Relaxed structures from a DFT study of an O vacancy near the interface of SiO2 on Si(001) (model 3)

They can include metastable forms and reference structures, such as a clean host or a free molecule. Learned potentials proposed many of the starting structures, and made any amorphous part.

A periodic cell (H6O68Si133, charge +1, net moment 1 μB), relaxed in HSE06:
207
Lattice="10.8886 0 0 0 10.8886 0 0.5359 0.1607 30.0152" pbc="T T T"
O 2.854 8.165 0.184
O 8.356 2.681 0.283
Si 4.437 4.096 0.615
Si 1.697 7.072 0.613
Si 3.972 9.288 0.641
Si 1.323 1.255 0.708
Si 7.281 1.536 0.774
Si 9.471 3.754 0.847
Si 7.499 7.355 0.794
Si 9.186 9.083 0.752
Si 2.869 5.391 1.871
Si 8.361 5.496 2.004
Si 0.13 8.183 1.989
Si 5.621 8.184 1.968
Si 2.856 10.89 1.989
Si 5.702 2.75 2.059
Si 8.339 10.822 2.115
Si 0.095 2.592 2.184
Si 4.261 1.361 3.334
Si 1.535 4.063 3.332
Si 4.263 6.741 3.279
Si 7.012 4.135 3.408
Si 9.758 6.768 3.397
Si 1.494 9.538 3.364
Si 6.884 9.543 3.425
Si 9.672 1.249 3.523
Si 2.899 2.715 4.716
Si 5.599 5.448 4.749
Si 2.895 8.128 4.666
Si 8.323 8.146 4.717
Si 8.33 2.716 4.779
Si 0.211 5.409 4.758
Si 0.182 10.824 4.838
Si 5.572 10.912 4.781
Si 1.544 1.353 6.105
Si 6.958 1.368 6.126
Si 4.254 4.071 6.096
Si 9.725 4.054 6.11
Si 1.566 6.787 6.088
Si 6.973 6.801 6.1
Si 4.22 9.497 6.077
Si 9.672 9.475 6.132
Si 0.181 2.695 7.49
Si 5.611 2.726 7.485
Si 2.908 5.433 7.482
Si 8.345 5.421 7.451
Si 0.177 8.121 7.463
Si 5.602 8.165 7.463
Si 2.883 10.861 7.464
Si 8.326 10.879 7.483
Si 4.242 1.349 8.802
Si 1.55 4.056 8.831
Si 6.996 4.074 8.831
Si 4.268 6.799 8.846
Si 9.712 6.761 8.813
Si 1.519 9.501 8.819
Si 6.952 9.527 8.832
Si 9.696 1.342 8.852
Si 8.333 8.129 10.144
Si 2.916 2.698 10.2
Si 8.342 2.719 10.227
Si 0.184 5.405 10.188
Si 5.647 5.432 10.202
Si 2.884 8.163 10.206
Si 5.584 10.908 10.187
Si 11.064 10.855 10.202
Si 1.563 1.322 11.547
Si 1.546 6.752 11.546
Si 9.672 9.473 11.508
Si 6.914 1.388 11.559
Si 4.289 4.067 11.554
Si 9.736 4.071 11.585
Si 7.015 6.79 11.556
Si 4.226 9.565 11.555
Si 5.616 8.184 12.837
Si 8.259 10.829 12.808
Si 0.241 2.689 12.906
Si 2.953 5.424 12.919
Si 11.009 8.076 12.862
Si 5.603 2.759 13.013
Si 8.383 5.445 12.96
Si 2.884 10.894 12.999
Si 9.643 1.291 14.07
Si 4.322 6.851 14.232
Si 1.469 9.4 14.195
Si 6.932 9.508 14.236
Si 1.648 4.026 14.286
Si 4.241 1.395 14.409
Si 7.016 4.144 14.357
Si 9.734 6.783 14.374
Si 10.906 10.747 15.425
Si 8.424 2.653 15.526
Si 0.295 5.365 15.635
Si 2.864 8.111 15.575
Si 8.305 8.215 15.635
Si 5.795 5.717 15.682
Si 5.626 10.867 15.656
Si 3.137 2.952 15.859
O 1.072 0.902 16.118
Si 10.121 3.649 16.797
Si 7.246 1.175 16.911
Si 4.037 9.628 16.883
Si 9.395 9.79 16.937
Si 4.389 4.528 17.033
Si 1.904 6.47 16.982
Si 6.931 7.165 17.208
Si 0.827 2.014 17.271
O 2.351 2.59 17.302
O 3.138 5.532 17.544
O 8.335 10.947 17.467
H 3.115 10.577 17.561
O 6.559 2.113 18.069
H 9.649 4.029 18.142
O 1.091 7.135 18.226
O 10.014 8.961 18.206
Si 5.411 8.543 18.372
O 11.172 1.232 18.574
Si 6.024 3.571 18.599
O 7.348 4.532 18.805
O 9.534 6.412 18.909
Si 10.617 7.632 18.935
Si 7.938 6.043 19.079
O 6.049 9.802 19.226
O 4.814 7.507 19.504
O 5.35 3.355 20.046
Si 10.824 1.222 20.149
O 11.031 8.094 20.425
O 9.23 1.106 20.466
O 4.696 0.84 20.563
O 0.479 2.61 20.74
O 7.699 6.335 20.669
Si 5.624 10.419 20.671
O 0.624 10.764 20.743
Si 4.587 2.371 21.075
O 3.044 2.773 21.131
Si 4.553 7.688 21.102
O 1.558 4.945 21.392
O 3.045 7.213 21.416
Si 10.885 9.403 21.363
O 6.973 10.853 21.421
O 4.802 9.255 21.453
Si 8.545 0.174 21.613
Si 1.613 3.324 21.629
O 9.294 9.63 21.583
O 5.549 6.787 21.99
Si 7.022 6.144 22.134
Si 2.33 6.052 22.282
O 5.287 2.532 22.522
O 6.961 4.58 22.557
O 0.74 9.155 22.763
O 8.784 0.848 23.052
O 1.278 2.917 23.149
O 3.472 5.225 23.076
O 7.778 6.932 23.332
O 1.381 6.707 23.404
Si 6.205 3.467 23.466
H 1.783 3.301 23.869
Si 0.684 8.058 23.938
O 7.21 2.519 24.299
O 10.063 7.704 24.297
Si 8.098 1.18 24.464
O 5.302 4.231 24.574
Si 3.93 5.068 24.604
Si 8.61 7.193 24.693
O 7.184 10.802 24.942
O 1.4 8.643 25.243
O 2.736 4.21 25.302
O 4.131 6.507 25.296
O 9.306 1.462 25.501
O 8.733 5.8 25.529
O 7.965 8.351 25.635
O 5.454 8.8 25.727
Si 6.896 9.534 25.914
H 2.894 10.576 25.908
O 0.782 2.664 26.173
Si 4.571 7.607 26.398
Si 2.182 9.405 26.427
Si 10.17 2.215 26.626
Si 2.06 3.547 26.608
O 9.39 3.595 26.999
Si 9.003 5.173 26.993
O 3.258 8.322 27.024
O 3.167 2.608 27.314
O 5.362 4.113 27.413
O 6.943 10.141 27.429
O 5.423 6.794 27.525
O 1.661 4.74 27.613
O 1.129 9.91 27.557
O 10.224 6.004 27.697
O 10.363 1.137 27.835
O 5.403 1.413 27.764
O 7.648 5.354 27.851
Si 4.611 2.798 28.001
Si 6.062 5.419 28.091
Si 6.186 0.196 28.497
Si 0.609 5.5 28.563
Si 11.054 10.739 28.551
O 9.96 9.719 29.199
O 1.415 6.686 29.314
O 5.141 10.166 29.333
H 7.748 7.263 29.382
O 7.248 0.891 29.496
O 4.438 3.107 29.587
O 10.93 4.442 29.637
O 5.795 5.337 29.7
H 2.427 2.36 29.763
O 0.983 0.342 29.857

A periodic cell (H12O137Si266, charge +2), relaxed in HSE06:
415
Lattice="10.8886 10.8886 0 -10.8886 10.8886 0 0.5359 0.1607 30.0152" pbc="T T T"
O -8.066 8.182 0.184
O 2.821 8.183 0.174
O -2.563 2.698 0.279
O -2.562 13.586 0.276
Si 1.668 7.093 0.626
Si 3.939 9.305 0.644
Si -6.486 15.002 0.637
Si 4.403 15.003 0.645
Si 1.669 17.98 0.631
Si -6.949 9.304 0.652
Si -9.599 12.159 0.733
Si 1.288 12.162 0.725
Si -3.426 7.368 0.802
Si -1.737 9.097 0.76
Si -3.634 12.445 0.79
Si 7.252 12.446 0.79
Si -3.428 18.256 0.799
Si -1.742 19.986 0.765
Si -1.448 3.766 0.857
Si -1.448 14.654 0.856
Si 2.833 5.412 1.87
Si 2.834 16.3 1.878
Si -2.561 5.507 1.998
Si -5.303 8.198 1.969
Si 0.095 8.2 1.986
Si 5.584 8.2 1.962
Si -8.062 10.905 1.992
Si 2.826 10.906 1.985
Si -2.562 16.395 1.994
Si 0.092 19.087 1.986
Si -2.581 10.837 2.113
Si 8.304 10.837 2.114
Si -5.217 13.65 2.06
Si 5.671 13.648 2.065
Si 0.06 2.612 2.192
Si 0.059 13.499 2.191
Si 1.501 4.081 3.333
Si -6.658 6.754 3.287
Si 4.23 6.757 3.279
Si -6.66 12.264 3.334
Si 4.227 12.262 3.334
Si 1.498 14.967 3.334
Si -3.911 4.151 3.411
Si -1.165 6.78 3.391
Si -9.432 9.553 3.363
Si -4.039 9.559 3.422
Si 1.458 9.556 3.361
Si 6.846 9.558 3.42
Si -3.911 15.041 3.407
Si -1.168 17.667 3.39
Si -1.247 12.148 3.528
Si 9.64 12.148 3.527
Si 2.857 8.144 4.648
Si 0.172 5.423 4.746
Si -5.326 5.454 4.743
Si -8.034 8.143 4.652
Si -2.602 8.157 4.701
Si -8.027 13.616 4.702
Si 2.86 13.613 4.703
Si -5.326 16.349 4.734
Si 0.169 16.31 4.746
Si -2.605 19.045 4.697
Si -2.595 2.726 4.765
Si 0.15 10.837 4.827
Si -5.353 10.923 4.771
Si 5.533 10.921 4.771
Si -2.594 13.617 4.763
Si 0.146 21.724 4.827
Si -1.204 4.064 6.097
Si -3.952 6.812 6.089
Si 1.528 6.803 6.071
Si -6.709 9.511 6.064
Si -1.251 9.485 6.117
Si 4.18 9.507 6.067
Si -9.382 12.253 6.094
Si -3.968 12.271 6.112
Si 1.51 12.252 6.099
Si 6.918 12.267 6.113
Si -6.674 14.973 6.08
Si -1.204 14.953 6.099
Si 4.211 14.962 6.086
Si -3.954 17.701 6.087
Si 1.523 17.689 6.073
Si -1.257 20.37 6.115
Si -2.586 5.426 7.429
Si 0.138 8.131 7.44
Si -5.327 8.177 7.436
Si 5.563 8.174 7.439
Si -8.048 10.873 7.442
Si 2.844 10.868 7.447
Si -2.585 16.319 7.43
Si 2.865 16.333 7.45
Si 0.13 19.017 7.439
Si 0.139 2.703 7.463
Si 2.867 5.445 7.451
Si -2.598 10.889 7.451
Si 8.285 10.881 7.453
Si -5.321 13.626 7.455
Si 0.144 13.596 7.466
Si 5.561 13.608 7.464
Si 1.505 4.07 8.797
Si -1.217 6.772 8.787
Si 4.224 6.807 8.82
Si -3.974 9.54 8.801
Si 1.478 9.509 8.801
Si 6.914 9.53 8.811
Si -1.23 12.238 8.822
Si 4.208 12.224 8.801
Si 9.649 12.235 8.819
Si -6.685 12.251 8.776
Si -3.939 14.97 8.806
Si 1.512 14.958 8.805
Si 6.937 14.968 8.798
Si -1.22 17.656 8.797
Si 4.221 17.698 8.814
Si 1.472 20.398 8.791
Si 0.135 5.406 10.149
Si -2.599 8.14 10.106
Si -5.338 10.924 10.147
Si -2.601 19.025 10.123
Si 2.842 8.163 10.177
Si 0.134 10.866 10.17
Si 5.55 10.883 10.185
Si -8.022 13.6 10.156
Si -2.59 13.612 10.184
Si 2.883 13.603 10.16
Si 8.267 13.595 10.172
Si -5.289 16.329 10.167
Si 0.148 16.306 10.158
Si 5.596 16.333 10.161
Si 2.839 19.061 10.164
Si 0.123 21.747 10.162
Si -1.25 4.078 11.503
Si -3.932 6.809 11.51
Si 1.493 6.761 11.511
Si -1.263 9.484 11.472
Si 9.625 9.482 11.486
Si -6.699 9.578 11.499
Si -9.382 12.228 11.493
Si 1.534 12.226 11.496
Si -3.997 12.274 11.532
Si -6.645 14.96 11.515
Si -1.195 14.957 11.535
Si 4.255 14.963 11.522
Si -3.92 17.67 11.533
Si 1.509 17.654 11.517
Si 4.193 9.522 11.561
Si 6.874 12.264 11.551
Si 0.099 2.668 12.796
Si 0.064 8.08 12.818
Si -5.313 8.217 12.794
Si -2.663 10.83 12.797
Si 8.205 10.807 12.81
Si 0.199 13.586 12.843
Si 0.083 18.983 12.826
Si -2.589 5.438 12.89
Si 2.879 5.398 12.878
Si 5.59 8.134 12.877
Si -8.047 10.908 12.916
Si 2.865 10.915 12.933
Si -2.538 16.334 12.907
Si 2.924 16.327 12.877
Si -5.326 13.654 12.96
Si 5.563 13.651 12.982
Si -1.244 12.171 14.034
Si 1.449 4.034 14.147
Si 1.442 9.435 14.087
Si 9.582 12.178 14.063
Si 1.442 20.33 14.13
Si -4.005 9.521 14.232
Si 1.587 14.931 14.212
Si 4.293 17.769 14.184
Si -1.264 6.789 14.288
Si 4.241 6.782 14.29
Si 6.883 9.494 14.274
Si -6.678 12.274 14.33
Si -3.877 15.001 14.305
Si 6.965 15.04 14.331
Si -1.204 17.675 14.317
Si 4.204 12.286 14.374
Si 0.021 10.73 15.377
Si 10.911 10.78 15.385
Si 0.159 5.388 15.549
Si 2.797 8.191 15.517
Si -2.448 13.549 15.484
Si 8.376 13.554 15.516
Si 2.841 19.063 15.498
Si 2.914 2.901 15.615
Si -5.121 5.755 15.642
Si -2.655 8.174 15.625
Si 8.3 8.191 15.648
Si 0.255 16.292 15.559
Si -5.319 10.893 15.662
Si 5.588 10.896 15.675
Si 3.054 13.85 15.755
Si -4.934 16.566 15.787
O 1.076 0.932 16.104
O 1.07 11.733 16.13
Si 3.986 4.802 16.348
Si -0.73 14.545 16.728
Si -0.798 3.654 16.776
Si 1.691 6.612 16.838
Si -3.566 12.003 16.821
Si -6.881 9.623 16.89
Si 4.017 9.62 16.882
Si -1.476 9.719 16.859
Si 9.431 9.782 16.903
Si 7.269 12.041 16.921
Si 4.225 15.512 16.858
Si 1.822 17.463 16.873
O 2.359 2.673 17.19
Si 0.834 12.893 17.232
O 2.348 13.479 17.245
Si 0.835 2.056 17.252
O 2.982 5.652 17.287
Si -3.983 7.117 17.257
Si 6.983 7.172 17.33
O -2.516 10.893 17.388
O 8.356 10.912 17.422
O 3.024 16.495 17.412
H 3.109 10.532 17.628
H -7.793 10.565 17.596
H -1.208 4.059 18.13
H -1.143 14.94 18.086
O 5.02 14.892 18.13
O 1.039 7.172 18.207
O -0.9 8.973 18.194
O -4.027 12.895 18.197
O 6.753 12.888 18.212
O 1.123 18.142 18.176
O -0.857 19.919 18.228
Si -5.492 8.544 18.383
Si 5.363 8.538 18.408
O 0.369 1.276 18.584
O 0.263 12.169 18.557
O -3.342 4.451 18.915
Si 6.305 14.289 18.886
O -1.354 6.441 18.978
Si -0.298 7.674 18.957
O -3.152 15.37 19.014
O -1.235 17.398 19.033
Si -0.176 18.646 18.966
Si -2.927 6.015 19.148
Si -4.112 14.147 19.108
O 5.96 9.823 19.243
O -4.87 9.852 19.195
Si -2.794 17.018 19.211
O 4.77 7.504 19.539
O -6.084 7.565 19.563
Si 0.002 12.199 20.146
O -5.316 14.22 20.089
Si 0.009 1.29 20.16
O 0.147 8.165 20.427
O 5.827 13.999 20.381
O 0.273 19.118 20.436
O -6.222 11.78 20.546
O 9.307 12.06 20.48
O -1.601 12.178 20.511
Si -5.251 10.48 20.641
O 0.556 2.694 20.709
O -3.211 6.321 20.724
Si 5.649 10.402 20.734
O 0.634 10.831 20.743
O 0.651 13.559 20.679
O -10.168 10.87 20.808
O 4.665 11.673 20.777
O -3.137 17.262 20.77
O 3.139 3 20.951
O 3.241 13.835 21.022
Si 4.556 7.671 21.146
Si -6.289 13.293 21.09
Si -6.306 7.757 21.163
Si 4.706 13.227 21.242
O -3.894 11.05 21.29
O 1.529 5.03 21.428
Si -0.017 9.477 21.357
O 7.05 10.854 21.358
O 1.639 15.898 21.396
Si 0.095 20.392 21.421
O 3.03 7.283 21.477
O 4.923 9.196 21.544
O -6.005 9.329 21.492
O -1.615 9.738 21.505
O 3.071 18.205 21.506
Si 1.69 3.415 21.584
O 9.389 9.719 21.624
Si 8.6 11.131 21.621
Si -2.326 11.182 21.594
Si 1.786 14.278 21.575
O 5.516 6.677 21.973
O -5.322 6.848 22.05
Si -3.872 6.156 22.201
Si -3.876 17.027 22.209
Si 2.293 6.131 22.338
Si 2.364 17.005 22.33
O -5.639 13.461 22.544
O -3.979 4.602 22.649
O -3.898 15.44 22.572
O 0.672 9.231 22.778
O 5.204 13.41 22.767
O 0.807 20.102 22.826
O 1.507 2.862 23.079
O 3.422 5.279 23.117
O -2.143 11.785 23.064
O 8.744 11.839 23.052
O 1.494 13.77 23.072
O 3.501 16.178 23.128
O 1.326 6.789 23.43
O -3.073 6.958 23.356
O 1.357 17.62 23.419
O -3.2 17.841 23.416
Si -4.702 14.375 23.513
Si 6.181 14.395 23.608
H 1.914 3.294 23.836
H 1.931 14.173 23.828
Si 0.654 8.152 23.976
Si 0.667 18.969 23.971
O -0.874 18.633 24.217
O -3.736 13.398 24.34
O -0.844 7.806 24.383
O 7.218 13.463 24.415
Si -2.82 12.07 24.498
Si 8.09 12.104 24.501
Si 3.897 5.11 24.643
O -5.602 15.183 24.574
Si -2.283 7.223 24.744
O 5.303 15.21 24.692
Si 3.907 16.006 24.674
Si -2.291 18.122 24.734
O -3.72 10.788 24.938
O 7.182 10.817 24.93
O 1.432 8.754 25.229
O 2.72 4.217 25.312
O 4.095 6.546 25.326
O 2.705 15.11 25.302
O 1.326 19.492 25.325
O 4.05 17.447 25.365
O -2.143 5.816 25.541
O 9.317 12.339 25.52
O -1.611 12.366 25.517
O -2.137 16.726 25.548
O -2.975 8.348 25.685
O 7.981 8.397 25.678
O 5.459 8.811 25.729
O -5.477 8.827 25.757
Si -4.03 9.546 25.948
Si 6.888 9.57 25.934
H -8.071 10.573 25.865
H 2.909 10.658 25.978
O 0.755 2.685 26.174
O 0.75 13.565 26.165
Si 4.558 7.647 26.426
Si -6.358 7.65 26.46
Si -8.758 9.424 26.464
Si 2.186 9.478 26.46
Si 2.03 3.563 26.625
Si -0.744 13.122 26.647
Si 2.022 14.454 26.615
Si -0.737 2.231 26.655
O -1.532 3.606 27.002
Si -1.911 5.185 27.015
O 3.252 8.378 27.038
O -1.523 14.505 26.999
Si -1.905 16.084 27.019
O -7.661 8.381 27.081
O -7.755 13.51 27.321
O 3.127 13.522 27.325
O -3.973 10.181 27.441
O 6.914 10.194 27.431
O -5.575 15.03 27.416
O 5.31 15.037 27.442
O 5.401 6.82 27.542
O 1.63 4.767 27.61
O -5.495 6.828 27.566
O 1.103 9.948 27.569
O 1.613 15.656 27.598
O 1.093 20.848 27.582
O -0.696 6.017 27.719
O -0.7 16.918 27.733
O -3.28 5.372 27.841
O -0.555 12.047 27.849
O -5.517 12.329 27.771
O 5.36 12.335 27.777
O -3.28 16.254 27.837
O 10.341 12.063 27.873
Si -6.314 13.709 28.02
Si 4.566 13.716 28.029
Si -4.861 16.325 28.109
Si 6.028 16.331 28.124
Si -4.74 11.114 28.519
Si 6.146 11.12 28.515
Si 0.584 5.514 28.584
Si 0.13 10.758 28.576
Si 11.012 10.765 28.592
Si 0.583 16.405 28.585
O -0.963 9.729 29.199
O 9.914 9.736 29.205
O 1.392 6.703 29.317
O -5.784 10.185 29.336
O 5.106 10.181 29.327
O 1.399 17.586 29.32
H -3.177 7.281 29.388
H -3.178 18.169 29.385
O -3.674 11.807 29.505
O 7.211 11.811 29.504
O 0.021 4.443 29.642
O -6.493 14.023 29.597
O 4.388 14.025 29.609
O 0.022 15.331 29.641
O -5.119 16.235 29.711
O 5.778 16.237 29.728
H 2.384 2.355 29.761
H 2.379 13.257 29.762
O -9.956 11.239 29.903
O 0.939 11.246 29.882
